First-principles data

| compound | case | theory | remark | result |
|---|---|---|---|---|
| surface reaction Al(CH3)F_ads → AlF_ads + CH3_ads over Mo(321) | - | r2SCAN+rVV10//rev-vdW-DF2 | this method puts whole depositions too far uphill | surface reaction energy ΔE, each adsorbate in its own cell -0.62 eV |
| Ru(0001)-(2×2)-O surface (0.25 ML, hcp sites) | reaction Ti(NMe2)4 → Ti(NMe2)3* + NMe2* (dissociative adsorption), lateral cell area of 1.01 nm² | rev-vdW-DF2//r2SCAN+rVV10 | not checked against measurements; other bonds change too | product energy referenced to the separated reactants -2.11 eV |